Computed values

an adlayer of atomic I on Ni/Si-terminated NiSi(010) (axes b < a < c), 1.16 nm² cell; rev-vdW-DF2 (remark: not checked against measurements); E_form per adsorbate (mean, 6.1 nm⁻², I2(g) reference): -1.52 eV; E_form per adsorbate (mean, 6.9 nm⁻², I2(g) reference): -1.41 eV; E_form per adsorbate (mean, 7.8 nm⁻², I2(g) reference): -1.30 eV
unsupported 6-cation-layer (010) slab cleaved from ferroelectric o-Hf0.5Zr0.5O2 (Pca21), polar axis c, Hf and Zr in alternate planes, at -1.5% biaxial strain, bare; r2SCAN+rVV10 (remark: not checked against measurements); projection of the mid-slab polar displacement onto its bulk direction, normalized by the bulk magnitude: 106 %; in-plane polar displacement of cations relative to anions at the film centre (magnitude): 0.321 angstrom; magnitude of the cation off-centring relative to the anions, perpendicular to the surface, at the centre of the film: 0.000 angstrom
amorphous indium gallium oxide with an atomic In:Ga ratio of 1:5, O atom (bonded to 2 In and 1 Ga; 3.94 Å from the defect) at interstitial H (charge +1; as a hydroxyl; nearest metals Ga at 2.3 Å, Ga at 2.4 Å, Ga at 2.5 Å, In at 3.1 Å and In at 3.2 Å); r2SCAN (remark: such values missed their lab check; a learned potential made the glass); ¹⁷O quadrupolar coupling constant C_Q: 5.23 MHz; EFG asymmetry parameter η: 0.34
antipolar Pbca-Hf0.5Zr0.5O2 with 12.5% of the host cations replaced by lutetium and 12.5% by tantalum, stress-free, one quasi-random Hf12Zr12Lu4Ta4O64 cell; HSE06 on r2SCAN+rVV10 geometries (remark: not checked against measurements); E − E_Pca2_1: -9.6 meV per formula unit
β-Si3N4 (P63/m), Ir on Si's site, charge +1, atom: N with 2 Si at 1.74 to 1.76 Å and 1 Ir at 1.84 Å, 1.8 Å from the defect; HSE06 ΔSCF on r2SCAN geometries (remark: such values missed their lab check); N 1s core-level shift relative to the same site in the perfect crystal: 1.42 eV; N 1s BE shift referenced to the mean over N sites in the pristine host: 1.12 eV
non-crystalline In–Ga–Zn oxide with [In]:[Ga]:[Zn] = 4:2:3, Zn atom (bonded to 5 O; 3.26 Å from the defect) at interstitial H (charge +1; as a hydroxyl; nearest metals Ga at 2.5 Å, In at 2.5 Å, In at 2.6 Å, Ga at 2.7 Å and In at 2.8 Å); r2SCAN (remark: such values missed their lab check; a learned potential made the glass; the sign means little, as η is near 1); C_Q(⁶⁷Zn): 12.6 MHz; EFG asymmetry parameter η: 0.95
a-SiO2 with a surface OH coverage of 4.1 per nm², reaction [C2H5O]* + MoO2Cl2 → Cl* + [C2H5O]MoO2Cl at a full inhibitor layer of ethanol (bound by EtOH + OH* → C2H5O* + H2O; 3.4 per nm²), less one molecule per cell,, 1.45 nm² cell; ωB97M-V//r2SCAN+rVV10 (remark: not checked against measurements; one patch of a glass that a learned potential made; the slab has a lower form); ΔE_TS (vs. separated reactants): 0.41 eV; activation barrier from the adsorbed state: 1.12 eV; reaction energy from the separated reactants to the adsorbed products: -0.01 eV; ΔE_r for non-interacting reactants going to non-interacting products: 0.48 eV
the reaction CH2N* → CH2* + N* on Ru(0001); r2SCAN+rVV10//rev-vdW-DF2 (remark: the same calculation in rev-vdW-DF2 missed its lab check); E_TS − E_IS, with the adsorbed reactant as initial state: 1.47 eV